Task: estimate the r²SCAN with semicore states result for an O atom (bonded to 1 In, 1 Ga and 1 Zn at 1.82 to 2.24 Å) in a-InGaZnO4 model prepared by cooling at 270 K/ps (defect-free, quenched sample 7) (remark: such values missed their lab check; a learned potential made the glass).
Answer: quadrupole coupling C_Q of ¹⁷O 5.65 MHz

Task: estimate the r²SCAN molecular dynamics result for one impact of a neutral 5 eV Cl atom on rearranged form of amorphous SiO2 with F (incident along the normal, aimed at a point 0.1 Å from the highest Si atom, on a line that passes 0.89 Å from F 0.8 Å above the top and 0.10 Å from Si 0.4 Å below the top, slab at 0 K, depths below the host's highest atom, negative above it) (remark: one trajectory, not a mean; a learned potential made the glass).
Answer: distance from the projectile to its nearest atom (at 112.4 fs) 2.19 Å, distance from the projectile to its nearest atom (at 154.3 fs) 2.47 Å, distance from the projectile to its nearest atom (at 190.3 fs) 2.75 Å and distance from the projectile to its nearest atom (at 217.3 fs) 3.35 Å